{"compound": "Y5Ni2Bi", "space_group": "I4/mcm", "system": "+1.2% biaxial strain in the (001) plane", "method": "GGA-PBEsol", "length of lattice vector a [Å]": 7.690, "cell length c [Å]": 13.12, "density ρ [g/cm³]": 6.597, "mean nearest-neighbor separation [Å]": 2.907, "shortest bond length from Ni to its first coordination sphere [Å]": 2.827, "distance from Ni to its farthest first-shell neighbor [Å]": 3.015}
{"compound": "ScIn3O6", "space_group": "R3", "method": "GGA-PBE", "length of lattice vector a [Å]": 5.509, "cell length c [Å]": 14.67, "density ρ [g/cm³]": 6.270, "mean nearest-neighbor separation [Å]": 2.122, "shortest bond length from Sc to its first coordination sphere [Å]": 2.085, "distance from Sc to its farthest first-shell neighbor [Å]": 2.208}
{"compound": "La2FeAlO6", "space_group": "R-3", "system": "-1.5% (0001) biaxial strain", "method": "GGA-PBEsol", "length of lattice vector a [Å]": 5.283, "cell length c [Å]": 13.14, "density ρ [g/cm³]": 7.160, "mean nearest-neighbor separation [Å]": 1.995, "shortest bond length from La to its first coordination sphere [Å]": 2.473, "distance from La to its farthest first-shell neighbor [Å]": 2.810}
{"compound": "Hf2ZrTaO8", "space_group": "Amm2", "system": "uniaxially strained by -1.5% along [010]", "method": "GGA-PBEsol", "length of lattice vector a [Å]": 3.596, "b lattice parameter [Å]": 7.029, "cell length c [Å]": 10.24, "density ρ [g/cm³]": 9.717, "mean nearest-neighbor separation [Å]": 2.051, "shortest bond length from Zr to its first coordination sphere [Å]": 2.073}
{"compound": "BiSb3S2Te4", "space_group": "R3m", "method": "PBE+D3(BJ)", "length of lattice vector a [Å]": 4.179, "cell length c [Å]": 57.65, "density ρ [g/cm³]": 6.563, "mean nearest-neighbor separation [Å]": 2.920, "shortest bond length from S to its first coordination sphere [Å]": 2.728, "distance from S to its farthest first-shell neighbor [Å]": 2.774}
{"compound": "WMoS4", "system": "sheet", "method": "GGA-PBEsol", "length of lattice vector a [Å]": 3.144, "b lattice parameter [Å]": 5.446, "mean nearest-neighbor separation [Å]": 2.393, "thickness excluding van der Waals radii [Å]": 3.124}
{"compound": "ZrWO5", "space_group": "I4mm", "system": "at p = 1.5 GPa", "method": "GGA-PBEsol", "length of lattice vector a [Å]": 5.290, "cell length c [Å]": 9.635, "density ρ [g/cm³]": 4.373, "mean nearest-neighbor separation [Å]": 1.865, "shortest bond length from Zr to its first coordination sphere [Å]": 1.999, "distance from Zr to its farthest first-shell neighbor [Å]": 2.014}
{"compound": "SnWS2Se2", "space_group": "P2/m", "method": "rev-vdW-DF2", "length of lattice vector a [Å]": 5.718, "b lattice parameter [Å]": 3.484, "cell length c [Å]": 6.786, "density ρ [g/cm³]": 6.455, "mean nearest-neighbor separation [Å]": 2.509, "lattice angle β of the conventional cell [degrees]": 93.31}
{"compound": "chromium mononitride", "space_group": "I4/mmm", "method": "GGA-PBEsol", "length of lattice vector a [Å]": 2.887, "cell length c [Å]": 4.064, "density ρ [g/cm³]": 6.471, "mean nearest-neighbor separation [Å]": 2.032, "lab value": "CrN (fcc, Fm-3m): density = 6.14 g/cm³"}
{"compound": "In3PAsSb", "space_group": "P3m1", "method": "GGA-PBEsol", "length of lattice vector a [Å]": 4.351, "cell length c [Å]": 10.70, "density ρ [g/cm³]": 5.416, "mean nearest-neighbor separation [Å]": 2.620}
{"compound": "PbCd2F6", "space_group": "I4/mmm", "system": "+1.5% (001) biaxial strain", "method": "GGA-PBE", "length of lattice vector a [Å]": 4.021, "cell length c [Å]": 16.95, "density ρ [g/cm³]": 6.615, "mean nearest-neighbor separation [Å]": 2.430, "shortest bond length from Pb to its first coordination sphere [Å]": 2.546, "distance from Pb to its farthest first-shell neighbor [Å]": 2.546}
{"compound": "HfMoSi", "space_group": "Pnma", "method": "GGA-PBEsol", "length of lattice vector a [Å]": 6.902, "b lattice parameter [Å]": 3.457, "cell length c [Å]": 8.131, "density ρ [g/cm³]": 10.36, "mean nearest-neighbor separation [Å]": 2.565}
{"compound": "Cd3S2Se", "space_group": "P2/m", "system": "-1.6% (001) biaxial strain", "method": "GGA-PBEsol", "length of lattice vector a [Å]": 6.618, "b lattice parameter [Å]": 3.811, "cell length c [Å]": 9.657, "density ρ [g/cm³]": 6.550, "mean nearest-neighbor separation [Å]": 2.703, "shortest bond length from Cd to its first coordination sphere [Å]": 2.673}
{"compound": "sodium chromite", "space_group": "C2/m", "method": "GGA-PBE", "length of lattice vector a [Å]": 5.136, "b lattice parameter [Å]": 3.018, "cell length c [Å]": 5.652, "density ρ [g/cm³]": 4.266, "mean nearest-neighbor separation [Å]": 2.112, "lattice angle β of the conventional cell [degrees]": 108.0}
{"compound": "Li4V3Cr5O16", "space_group": "Cm", "method": "PBE+U", "length of lattice vector a [Å]": 10.11, "b lattice parameter [Å]": 5.940, "cell length c [Å]": 9.555, "lattice angle β of the conventional cell [degrees]": 91.00}
{"compound": "Ba3ZrTi2O9", "space_group": "Pmm2", "system": "at p = 3 GPa", "method": "r²SCAN", "length of lattice vector a [Å]": 4.056, "b lattice parameter [Å]": 12.04, "cell length c [Å]": 4.117, "density ρ [g/cm³]": 6.133, "mean nearest-neighbor separation [Å]": 2.119, "shortest bond length from Ba to its first coordination sphere [Å]": 2.791}
{"compound": "Na2NiV2O7", "space_group": "P1", "method": "PBE+U", "length of lattice vector a [Å]": 5.146, "b lattice parameter [Å]": 8.464, "cell length c [Å]": 8.464}
{"compound": "SnGeSi4", "space_group": "P3m1", "method": "r²SCAN", "length of lattice vector a [Å]": 4.004, "cell length c [Å]": 9.832, "density ρ [g/cm³]": 3.693, "mean nearest-neighbor separation [Å]": 2.391}
{"compound": "tetragonal hafnia", "system": "+3% (110) biaxial strain", "method": "GGA-PBE", "length of lattice vector a [Å]": 3.621, "cell length c [Å]": 5.389, "density ρ [g/cm³]": 9.900, "mean nearest-neighbor separation [Å]": 2.061, "shortest bond length from O to its first coordination sphere [Å]": 2.061, "distance from O to its farthest first-shell neighbor [Å]": 2.061, "lab value": "unstrained HfO2 (tetragonal, P42/nmc): density = 10 g/cm³"}
{"compound": "Mo2SeTe3", "space_group": "P3m1", "method": "rVV10", "length of lattice vector a [Å]": 3.537, "cell length c [Å]": 13.95, "density ρ [g/cm³]": 7.184, "mean nearest-neighbor separation [Å]": 2.704, "shortest bond length from Se to its first coordination sphere [Å]": 2.602, "distance from Se to its farthest first-shell neighbor [Å]": 2.602}
{"compound": "WMo3Te8", "space_group": "Imm2", "system": "uniaxially strained by +2.4% along [010]", "method": "rev-vdW-DF2", "length of lattice vector a [Å]": 3.530, "b lattice parameter [Å]": 28.81, "cell length c [Å]": 6.114, "density ρ [g/cm³]": 7.972, "mean nearest-neighbor separation [Å]": 2.733, "shortest bond length from W to its first coordination sphere [Å]": 2.735}
{"compound": "W3Mo5N8", "space_group": "P-6m2", "system": "uniaxially strained by +0.75% along [0001]", "method": "r²SCAN", "length of lattice vector a [Å]": 2.842, "cell length c [Å]": 23.16, "density ρ [g/cm³]": 11.72, "mean nearest-neighbor separation [Å]": 2.162, "shortest bond length from W to its first coordination sphere [Å]": 2.141, "distance from W to its farthest first-shell neighbor [Å]": 2.270}
{"compound": "Ba3HfTi2O9", "space_group": "P4mm", "method": "r²SCAN", "length of lattice vector a [Å]": 4.069, "cell length c [Å]": 12.14, "density ρ [g/cm³]": 6.857, "mean nearest-neighbor separation [Å]": 2.157}
{"compound": "HfZr2TiSi4", "space_group": "Pm", "system": "+1% (001) biaxial strain", "method": "GGA-PBE", "length of lattice vector a [Å]": 5.291, "b lattice parameter [Å]": 3.799, "cell length c [Å]": 6.825, "density ρ [g/cm³]": 6.310, "mean nearest-neighbor separation [Å]": 2.589, "shortest bond length from Ti to its first coordination sphere [Å]": 2.643}